Relaxed structures from a DFT study of SiH2CH3 adsorbed on Ni/Si-terminated NiSi(111) precovered with 1.3 iPr-amd per nm²

They can include metastable forms and reference structures, such as a clean host or a free molecule. Learned potentials proposed many of the starting structures, and made any amorphous part.

A slab (C17H39N4Ni56Si65), relaxed in rev-vdW-DF2 with the first 68 atoms held:
181
Lattice="12.7812 0 0 -2.3901 12.0786 0 0 0 27.5" pbc="T T F"
Si 12.391 1.375 6
Si 5.402 4.395 6
Si 11.195 7.415 6
Si 4.207 10.434 6
Ni 7.761 0.351 6.214
Ni 0.773 3.371 6.214
Ni 6.566 6.391 6.214
Ni -0.422 9.41 6.214
Si 2.795 2.331 6.349
Si 8.588 5.351 6.349
Si 1.6 8.37 6.349
Si 7.393 11.39 6.349
Si 8.068 2.721 6.425
Si 1.08 5.741 6.425
Si 6.873 8.76 6.425
Si -0.115 11.78 6.425
Ni 10.09 1.681 6.56
Ni 3.102 4.701 6.56
Ni 8.895 7.721 6.56
Ni 1.907 10.74 6.56
Si 5.46 0.657 6.774
Si 11.253 3.677 6.774
Si 4.265 6.697 6.774
Si 10.058 9.716 6.774
Ni 4.741 2.824 7.511
Ni 10.534 5.844 7.511
Ni 3.546 8.863 7.511
Ni 9.339 11.883 7.511
Ni 1.213 1.257 7.78
Ni 7.007 4.277 7.78
Ni 0.018 7.296 7.78
Ni 5.811 10.316 7.78
Si 7.483 0.404 8.517
Si 0.494 3.424 8.517
Si 6.288 6.443 8.517
Si -0.701 9.463 8.517
Ni 8.646 2.4 8.731
Ni 1.658 5.42 8.731
Ni 7.451 8.439 8.731
Ni 0.463 11.459 8.731
Si 10.668 1.36 8.866
Si 3.16 1.75 8.942
Si 3.68 4.379 8.866
Si 8.953 4.77 8.942
Si 9.473 7.399 8.866
Si 1.965 7.789 8.942
Si 2.485 10.419 8.866
Si 7.758 10.809 8.942
Ni 5.182 0.71 9.077
Ni 10.975 3.73 9.077
Ni 3.987 6.749 9.077
Ni 9.78 9.769 9.077
Si 6.345 2.706 9.291
Si -0.643 5.725 9.291
Si 5.15 8.745 9.291
Si -1.838 11.765 9.291
Ni -0.167 1.853 10.028
Ni 5.627 4.873 10.028
Ni -1.362 7.892 10.028
Ni 4.432 10.912 10.028
Ni 9.087 0.286 10.296
Ni 2.099 3.305 10.296
Ni 7.892 6.325 10.296
Ni 0.903 9.345 10.296
Si 8.368 2.453 11.033
Si 1.38 5.472 11.033
Si 7.173 8.492 11.033
Si 0.185 11.512 11.033
Ni 3.73 1.438 11.236
Ni 9.526 4.438 11.22
Ni 8.317 10.499 11.244
Ni 2.504 7.485 11.271
Si 5.77 0.393 11.401
Si 11.559 3.386 11.422
Si 4.535 6.406 11.409
Si 10.352 9.441 11.4
Si 2.828 9.864 11.44
Si 11.023 0.79 11.465
Si 4.031 3.808 11.471
Ni -0.948 5.747 11.545
Si 9.818 6.819 11.472
Ni 4.828 8.769 11.527
Ni 6.058 2.751 11.578
Ni -2.125 11.81 11.595
Si 1.436 1.728 11.765
Si 7.239 4.745 11.792
Si 0.21 7.763 11.884
Si 6.016 10.773 11.855
Ni 6.501 6.92 12.515
Ni 7.704 0.91 12.602
Ni 0.715 3.932 12.593
Ni -0.497 9.974 12.613
Ni 9.944 2.365 12.842
Ni 2.95 5.387 12.847
Ni 8.719 8.379 12.845
Ni 1.766 11.432 12.834
Si 3.402 1.436 13.596
Si 9.212 4.428 13.6
Si 8.063 10.485 13.61
Ni 11.509 0.495 13.702
Ni 4.537 3.511 13.677
Ni 10.31 6.519 13.687
Si 2.225 7.456 13.659
Ni 3.331 9.535 13.654
Si 5.248 8.392 13.812
Ni 1.053 1.633 13.948
Si 6.455 2.382 13.947
Si -0.483 5.459 13.869
Si 10.656 8.909 13.938
Si 3.728 11.898 13.944
Si 11.901 2.862 13.989
Ni 6.859 4.658 13.988
Si 4.914 5.867 13.998
Si -1.742 11.444 13.971
Ni 5.742 10.742 14.143
Ni -0.098 7.792 14.188
Si 9.304 0.654 14.272
Si 2.319 3.611 14.287
Si 8.08 6.582 14.29
Si 1.144 9.738 14.285
H 1.119 12.037 15.657
H 9.706 2.774 15.757
H 6.092 8.708 15.941
N 9.039 0.878 16.059
H 11.001 6.691 16.052
N 0.9 10.051 16.057
N 6.026 10.735 16.136
N -0.288 8.067 16.172
Si 2.507 3.875 16.624
C 1.084 11.438 16.585
C 9.45 2.181 16.652
H 7.395 2.909 16.742
H 0.093 5.369 16.706
H 2.383 6.386 16.711
H 3.85 9.143 16.738
H 3.263 11.379 16.689
H 4.061 5.802 16.808
C 0.293 9.07 16.794
C 6.005 9.407 16.797
C 6.349 11.837 16.782
C -1.176 7.109 16.879
H -1.067 11.595 16.946
H 11.472 1.447 17.003
H 3.58 2.917 17.06
C 3.032 5.613 17.15
H 8.139 9.485 17.175
H 2.252 0.985 17.296
C 8.321 2.963 17.334
C 2.41 11.715 17.296
H 4.896 0.726 17.439
H 1.272 3.459 17.371
H 8.61 4.025 17.389
H 10.227 8.704 17.424
C -0.121 11.967 17.371
C 10.736 2.109 17.485
H 11.185 3.111 17.538
C -0.449 5.918 17.489
C 4.676 9.048 17.46
H 7.341 7.987 17.699
C 7.233 9.082 17.651
C 10.58 7.742 17.825
H 4.714 7.999 17.792
H 11.594 5.23 17.928
H 9.71 7.07 17.887
H 3.007 5.709 18.248
H 0.268 6.191 18.277
C 0.389 9.141 18.301
H 4.447 9.674 18.335
H 2.478 11.241 18.288
C 6.396 11.899 18.288
H 8.107 2.629 18.36
H -0.079 11.715 18.439
H 10.564 1.769 18.516
H 8.434 0.792 18.643
H 1.289 9.689 18.593
H 0.453 8.132 18.72
H 7.177 9.455 18.683
H 5.763 11.126 18.727
H 7.423 11.758 18.654
H 10.951 7.897 18.847
H -0.478 9.64 18.75

A slab (C17H39N4Ni56Si65), relaxed in rev-vdW-DF2 with the first 68 atoms held:
181
Lattice="12.7812 0 0 -2.3901 12.0786 0 0 0 27.5" pbc="T T F"
Si 12.391 1.375 6
Si 5.402 4.395 6
Si 11.195 7.415 6
Si 4.207 10.434 6
Ni 7.761 0.351 6.214
Ni 0.773 3.371 6.214
Ni 6.566 6.391 6.214
Ni -0.422 9.41 6.214
Si 2.795 2.331 6.349
Si 8.588 5.351 6.349
Si 1.6 8.37 6.349
Si 7.393 11.39 6.349
Si 8.068 2.721 6.425
Si 1.08 5.741 6.425
Si 6.873 8.76 6.425
Si -0.115 11.78 6.425
Ni 10.09 1.681 6.56
Ni 3.102 4.701 6.56
Ni 8.895 7.721 6.56
Ni 1.907 10.74 6.56
Si 5.46 0.657 6.774
Si 11.253 3.677 6.774
Si 4.265 6.697 6.774
Si 10.058 9.716 6.774
Ni 4.741 2.824 7.511
Ni 10.534 5.844 7.511
Ni 3.546 8.863 7.511
Ni 9.339 11.883 7.511
Ni 1.213 1.257 7.78
Ni 7.007 4.277 7.78
Ni 0.018 7.296 7.78
Ni 5.811 10.316 7.78
Si 7.483 0.404 8.517
Si 0.494 3.424 8.517
Si 6.288 6.443 8.517
Si -0.701 9.463 8.517
Ni 8.646 2.4 8.731
Ni 1.658 5.42 8.731
Ni 7.451 8.439 8.731
Ni 0.463 11.459 8.731
Si 10.668 1.36 8.866
Si 3.16 1.75 8.942
Si 3.68 4.379 8.866
Si 8.953 4.77 8.942
Si 9.473 7.399 8.866
Si 1.965 7.789 8.942
Si 2.485 10.419 8.866
Si 7.758 10.809 8.942
Ni 5.182 0.71 9.077
Ni 10.975 3.73 9.077
Ni 3.987 6.749 9.077
Ni 9.78 9.769 9.077
Si 6.345 2.706 9.291
Si -0.643 5.725 9.291
Si 5.15 8.745 9.291
Si -1.838 11.765 9.291
Ni -0.167 1.853 10.028
Ni 5.627 4.873 10.028
Ni -1.362 7.892 10.028
Ni 4.432 10.912 10.028
Ni 9.087 0.286 10.296
Ni 2.099 3.305 10.296
Ni 7.892 6.325 10.296
Ni 0.903 9.345 10.296
Si 8.368 2.453 11.033
Si 1.38 5.472 11.033
Si 7.173 8.492 11.033
Si 0.185 11.512 11.033
Ni 3.711 1.437 11.243
Ni 9.505 4.457 11.24
Ni 2.522 7.487 11.226
Ni 8.331 10.475 11.221
Si 5.729 0.361 11.408
Si 11.528 3.396 11.398
Si 4.542 6.425 11.422
Si 10.36 9.417 11.422
Si 11.013 0.775 11.461
Ni 6.005 2.735 11.533
Si 4.001 3.844 11.477
Si 9.831 6.818 11.465
Si 2.846 9.842 11.451
Ni -0.931 5.764 11.602
Ni 4.863 8.775 11.557
Ni -2.142 11.779 11.553
Si 0.244 7.743 11.732
Si 1.431 1.708 11.842
Si 6.038 10.781 11.787
Si 7.208 4.728 11.86
Ni 7.688 0.883 12.512
Ni 0.695 3.889 12.544
Ni 6.507 6.934 12.603
Ni -0.48 9.935 12.583
Ni 9.911 2.324 12.843
Ni 8.749 8.382 12.835
Ni 1.761 11.402 12.847
Ni 2.924 5.459 12.929
Si 3.419 1.405 13.608
Si 9.252 4.42 13.607
Ni 3.381 9.537 13.633
Si 7.992 10.434 13.598
Ni 11.471 0.438 13.677
Ni 4.489 3.49 13.692
Ni 10.329 6.485 13.703
Si 6.427 2.357 13.812
Si 11.864 2.807 13.934
Si 4.938 5.839 13.948
Ni -0.142 7.578 13.891
Si 5.282 8.428 13.911
Si -1.812 11.344 13.892
Si -0.523 5.322 13.986
Si 10.72 8.829 13.993
Ni 5.66 10.699 13.984
Si 3.715 11.899 13.993
Ni 1.058 1.569 14.12
Ni 6.948 4.703 14.162
Si 2.31 7.4 14.172
Si 1.174 9.518 14.151
Si 9.262 0.539 14.278
Si 2.266 3.678 14.253
Si 8.128 6.692 14.273
H 0.497 11.496 15.649
H 1.133 1.238 15.741
H 8.478 8.859 15.759
H 7.299 2.675 15.951
N 1.252 9.634 15.979
H 2.986 5.626 16.06
N 7.886 6.935 16.065
N 2.318 7.553 16.085
Si 1.409 2.751 16.224
N 7.312 4.704 16.15
H 4.949 7.001 16.591
H 6.192 9.024 16.635
C 0.798 10.936 16.552
C 8.232 8.259 16.653
C 1.819 8.639 16.697
C 7.296 3.376 16.809
C 7.646 5.803 16.792
C 2.876 6.398 16.843
H -1.246 10.296 16.843
H 2.891 11.553 16.752
H 5.134 3.253 16.873
H -0.643 4.07 16.909
H 4.086 0.765 16.997
H 9.458 3.343 17.032
H 10.308 7.706 17.032
H 11.963 2.329 17.221
H 2.548 2.42 17.151
C 1.909 11.783 17.194
C -0.116 3.176 17.271
C 7.058 8.99 17.311
C 4.286 6.636 17.388
C -0.463 10.823 17.406
C 5.989 3.079 17.545
H 0.9 5.771 17.513
C 9.499 8.274 17.517
H 7.358 10.031 17.506
C 8.567 3.004 17.583
H 9.831 9.317 17.618
H -0.832 11.835 17.635
H 8.621 1.906 17.654
H 5.977 2.021 17.847
H 4.689 5.679 17.752
C 1.935 5.783 17.883
H 2.251 4.745 18.06
H 4.319 7.356 18.219
C 1.841 8.759 18.197
H 0.174 3.334 18.321
C 7.786 5.848 18.293
H 6.743 8.548 18.268
H 1.975 11.67 18.287
H -0.298 10.301 18.359
H 5.849 3.686 18.452
H 9.342 7.886 18.531
H 1.876 9.804 18.505
H 8.608 3.405 18.604
H 8.839 5.728 18.585
H 0.928 8.313 18.62
H 2.703 8.251 18.631
H 7.435 6.805 18.687
H 7.206 5.053 18.765
H 1.958 6.292 18.854

A slab (C17H39N4Ni56Si65), relaxed in rev-vdW-DF2 with the first 68 atoms held:
181
Lattice="12.7812 0 0 -2.3901 12.0786 0 0 0 27.5" pbc="T T F"
Si 12.391 1.375 6
Si 5.402 4.395 6
Si 11.195 7.415 6
Si 4.207 10.434 6
Ni 7.761 0.351 6.214
Ni 0.773 3.371 6.214
Ni 6.566 6.391 6.214
Ni -0.422 9.41 6.214
Si 2.795 2.331 6.349
Si 8.588 5.351 6.349
Si 1.6 8.37 6.349
Si 7.393 11.39 6.349
Si 8.068 2.721 6.425
Si 1.08 5.741 6.425
Si 6.873 8.76 6.425
Si -0.115 11.78 6.425
Ni 10.09 1.681 6.56
Ni 3.102 4.701 6.56
Ni 8.895 7.721 6.56
Ni 1.907 10.74 6.56
Si 5.46 0.657 6.774
Si 11.253 3.677 6.774
Si 4.265 6.697 6.774
Si 10.058 9.716 6.774
Ni 4.741 2.824 7.511
Ni 10.534 5.844 7.511
Ni 3.546 8.863 7.511
Ni 9.339 11.883 7.511
Ni 1.213 1.257 7.78
Ni 7.007 4.277 7.78
Ni 0.018 7.296 7.78
Ni 5.811 10.316 7.78
Si 7.483 0.404 8.517
Si 0.494 3.424 8.517
Si 6.288 6.443 8.517
Si -0.701 9.463 8.517
Ni 8.646 2.4 8.731
Ni 1.658 5.42 8.731
Ni 7.451 8.439 8.731
Ni 0.463 11.459 8.731
Si 10.668 1.36 8.866
Si 3.16 1.75 8.942
Si 3.68 4.379 8.866
Si 8.953 4.77 8.942
Si 9.473 7.399 8.866
Si 1.965 7.789 8.942
Si 2.485 10.419 8.866
Si 7.758 10.809 8.942
Ni 5.182 0.71 9.077
Ni 10.975 3.73 9.077
Ni 3.987 6.749 9.077
Ni 9.78 9.769 9.077
Si 6.345 2.706 9.291
Si -0.643 5.725 9.291
Si 5.15 8.745 9.291
Si -1.838 11.765 9.291
Ni -0.167 1.853 10.028
Ni 5.627 4.873 10.028
Ni -1.362 7.892 10.028
Ni 4.432 10.912 10.028
Ni 9.087 0.286 10.296
Ni 2.099 3.305 10.296
Ni 7.892 6.325 10.296
Ni 0.903 9.345 10.296
Si 8.368 2.453 11.033
Si 1.38 5.472 11.033
Si 7.173 8.492 11.033
Si 0.185 11.512 11.033
Ni 9.516 4.457 11.24
Ni 2.537 7.477 11.239
Ni 8.329 10.478 11.217
Ni 3.697 1.447 11.27
Si 5.728 0.368 11.407
Si 11.55 3.4 11.405
Si 4.023 3.825 11.445
Si 4.576 6.43 11.407
Si 10.358 9.425 11.419
Si 11.014 0.779 11.47
Ni 6.02 2.731 11.529
Si 9.827 6.829 11.466
Si 2.838 9.847 11.463
Ni -2.141 11.788 11.546
Ni -0.933 5.769 11.592
Ni 4.862 8.79 11.576
Si 0.242 7.764 11.763
Si 6.042 10.785 11.789
Si 1.404 1.723 11.901
Si 7.214 4.732 11.856
Ni 7.688 0.883 12.514
Ni 0.703 3.928 12.614
Ni 6.512 6.948 12.6
Ni -0.487 9.969 12.577
Ni 9.925 2.342 12.847
Ni 2.964 5.394 12.837
Ni 8.749 8.408 12.843
Ni 1.756 11.425 12.825
Si 9.27 4.45 13.601
Si 2.196 7.472 13.598
Si 8.017 10.47 13.596
Ni 11.505 0.479 13.684
Si 3.43 1.411 13.663
Ni 4.518 3.5 13.669
Ni 10.315 6.537 13.704
Ni 3.333 9.546 13.668
Si 6.429 2.349 13.817
Ni -0.148 7.674 13.943
Si 5.252 8.417 13.938
Si -1.689 11.486 13.876
Si 11.87 2.856 13.958
Si -0.546 5.403 13.964
Si 4.938 5.855 13.962
Si 10.704 8.906 13.996
Ni 5.655 10.696 13.981
Si 3.706 11.906 14.016
Ni 6.955 4.694 14.145
Ni 1.121 1.738 14.23
Si 9.265 0.539 14.263
Si 2.327 3.707 14.293
Si 8.109 6.701 14.268
Si 1.11 9.655 14.26
H 2.575 5.981 15.639
H 8.107 8.904 15.734
H 7.543 2.647 15.864
N 2.034 4.065 16.05
N 7.363 4.662 16.127
N 7.839 6.915 16.056
N 1.115 1.954 16.26
H -1.77 12.051 16.348
H 11.286 1.212 16.359
Si 1.181 10.235 16.533
C 2.348 5.427 16.565
C 8 8.277 16.636
H 1.148 11.735 16.593
C 7.483 3.318 16.744
H 5.347 2.95 16.835
C 1.507 3.073 16.83
H 4.476 5.079 16.834
C 7.661 5.769 16.777
H 1.064 7.173 16.786
H 5.842 8.542 16.779
H 9.645 3.474 16.94
H 10.148 8.023 16.931
H 3.635 10.188 16.928
C 0.536 0.827 17.043
H 0.197 5.654 16.976
C 1.147 6.16 17.204
H 2.939 8.582 17.227
C 11.825 1.032 17.301
C 6.748 8.803 17.346
H 0.006 9.71 17.31
C 3.629 5.49 17.402
C 9.289 8.485 17.442
C 2.776 9.66 17.369
H 6.798 9.902 17.392
H 8.943 1.953 17.531
C 6.226 2.871 17.493
C 8.793 3.043 17.491
H 9.489 9.567 17.515
H 3.86 6.542 17.635
H 11.398 0.127 17.764
H 6.336 1.813 17.783
H 11.634 1.881 17.975
H 2.352 0.505 18.241
C 1.264 0.383 18.325
C 1.423 3.296 18.321
C 7.844 5.809 18.272
H 1.241 6.264 18.297
H 6.034 3.458 18.403
H 3.547 4.943 18.353
H 6.636 8.434 18.377
H 2.743 9.87 18.45
H 8.813 3.418 18.524
H 8.914 5.775 18.527
H 9.227 8.09 18.465
H -1.323 11.389 18.47
H 1.472 4.351 18.579
H 0.491 2.893 18.726
H 7.434 6.734 18.686
H 2.26 2.788 18.822
H 7.343 4.968 18.754
H 0.913 0.903 19.225

A slab (C17H39N4Ni56Si65), relaxed in rev-vdW-DF2 with the first 68 atoms held:
181
Lattice="12.7812 0 0 -2.3901 12.0786 0 0 0 27.5" pbc="T T F"
Si 12.391 1.375 6
Si 5.402 4.395 6
Si 11.195 7.415 6
Si 4.207 10.434 6
Ni 7.761 0.351 6.214
Ni 0.773 3.371 6.214
Ni 6.566 6.391 6.214
Ni -0.422 9.41 6.214
Si 2.795 2.331 6.349
Si 8.588 5.351 6.349
Si 1.6 8.37 6.349
Si 7.393 11.39 6.349
Si 8.068 2.721 6.425
Si 1.08 5.741 6.425
Si 6.873 8.76 6.425
Si -0.115 11.78 6.425
Ni 10.09 1.681 6.56
Ni 3.102 4.701 6.56
Ni 8.895 7.721 6.56
Ni 1.907 10.74 6.56
Si 5.46 0.657 6.774
Si 11.253 3.677 6.774
Si 4.265 6.697 6.774
Si 10.058 9.716 6.774
Ni 4.741 2.824 7.511
Ni 10.534 5.844 7.511
Ni 3.546 8.863 7.511
Ni 9.339 11.883 7.511
Ni 1.213 1.257 7.78
Ni 7.007 4.277 7.78
Ni 0.018 7.296 7.78
Ni 5.811 10.316 7.78
Si 7.483 0.404 8.517
Si 0.494 3.424 8.517
Si 6.288 6.443 8.517
Si -0.701 9.463 8.517
Ni 8.646 2.4 8.731
Ni 1.658 5.42 8.731
Ni 7.451 8.439 8.731
Ni 0.463 11.459 8.731
Si 10.668 1.36 8.866
Si 3.16 1.75 8.942
Si 3.68 4.379 8.866
Si 8.953 4.77 8.942
Si 9.473 7.399 8.866
Si 1.965 7.789 8.942
Si 2.485 10.419 8.866
Si 7.758 10.809 8.942
Ni 5.182 0.71 9.077
Ni 10.975 3.73 9.077
Ni 3.987 6.749 9.077
Ni 9.78 9.769 9.077
Si 6.345 2.706 9.291
Si -0.643 5.725 9.291
Si 5.15 8.745 9.291
Si -1.838 11.765 9.291
Ni -0.167 1.853 10.028
Ni 5.627 4.873 10.028
Ni -1.362 7.892 10.028
Ni 4.432 10.912 10.028
Ni 9.087 0.286 10.296
Ni 2.099 3.305 10.296
Ni 7.892 6.325 10.296
Ni 0.903 9.345 10.296
Si 8.368 2.453 11.033
Si 1.38 5.472 11.033
Si 7.173 8.492 11.033
Si 0.185 11.512 11.033
Ni 9.517 4.455 11.241
Ni 2.526 7.475 11.241
Ni 8.325 10.481 11.213
Ni 3.7 1.447 11.262
Si 5.754 0.384 11.398
Si 11.553 3.39 11.416
Si 4.021 3.83 11.444
Si 4.573 6.434 11.404
Si 10.351 9.432 11.393
Si 11.009 0.782 11.477
Ni 6.022 2.738 11.528
Si 9.83 6.824 11.451
Si 2.839 9.856 11.457
Ni -2.147 11.793 11.54
Ni -0.941 5.748 11.568
Ni 4.858 8.796 11.582
Si 6.042 10.788 11.792
Si 1.4 1.727 11.895
Si 7.219 4.733 11.854
Si 0.231 7.763 11.859
Ni 7.71 0.888 12.517
Ni 0.703 3.94 12.629
Ni 6.513 6.947 12.593
Ni -0.493 9.966 12.558
Ni 2.968 5.404 12.845
Ni 8.74 8.401 12.826
Ni 1.782 11.483 12.811
Ni 9.931 2.346 12.852
Si 3.436 1.442 13.645
Si 9.28 4.453 13.609
Si 2.244 7.502 13.595
Si 8.025 10.477 13.589
Ni 11.509 0.487 13.693
Ni 4.54 3.514 13.656
Ni 10.318 6.543 13.684
Ni 3.346 9.578 13.683
Si 6.451 2.36 13.813
Si -0.531 5.439 13.938
Si 5.264 8.425 13.939
Si 10.673 8.908 13.937
Si -1.695 11.488 13.857
Si 11.87 2.861 13.986
Si 4.939 5.872 13.966
Ni 5.67 10.703 13.989
Si 3.741 11.937 14.038
Ni 6.957 4.699 14.141
Ni -0.098 7.741 14.146
Ni 1.125 1.734 14.213
Si 1.149 9.81 14.181
Si 9.28 0.55 14.288
Si 2.348 3.704 14.283
Si 8.108 6.701 14.265
H 8.051 8.919 15.721
H 2.23 5.96 15.762
H 7.49 2.656 15.892
H -0.059 7.703 15.924
N 7.81 6.928 16.048
N 2.201 3.941 16.072
N 7.337 4.676 16.13
N 1.252 1.837 16.244
Si 0.376 9.184 16.241
H -1.926 12.025 16.267
C 7.947 8.292 16.623
H 11.417 1.507 16.676
C 2.296 5.309 16.653
H 4.475 5.323 16.681
H -0.883 9.804 16.731
C 1.809 2.87 16.832
H 5.278 3.042 16.811
C 7.425 3.338 16.763
C 7.626 5.786 16.776
H 5.784 8.529 16.766
H 0.148 5.416 16.949
H 10.089 8.055 16.927
C 0.635 0.732 17.023
H 9.583 3.47 17.012
H 2.608 8.652 17.224
C 3.638 5.659 17.312
C 6.687 8.809 17.329
H 3.716 6.753 17.41
C 9.227 8.515 17.434
H 6.722 9.909 17.359
C 12.032 1.157 17.519
C 6.14 2.929 17.487
C 8.714 3.047 17.542
C 1.069 5.646 17.508
H 9.418 9.598 17.504
H 8.853 1.955 17.583
C 1.712 9.181 17.578
H 1.067 6.718 17.736
H 6.209 1.868 17.776
H 2.006 10.227 17.759
H 0.116 11.987 17.814
H 11.518 0.3 17.982
C 1.46 0.052 18.125
H 12.09 1.966 18.265
C 2.141 2.888 18.307
H 3.771 5.23 18.316
C 7.795 5.836 18.273
H -1.36 11.135 18.302
H 5.949 3.522 18.395
H 6.583 8.451 18.364
H 2.89 2.11 18.504
H 1.038 5.111 18.465
H 8.863 5.79 18.538
H 9.166 8.122 18.459
H 1.38 8.745 18.532
H 8.713 3.421 18.575
H 2.575 3.835 18.614
H 7.393 6.768 18.678
H 7.28 5.004 18.757
H 1.264 2.686 18.932
H 1.444 0.583 19.084
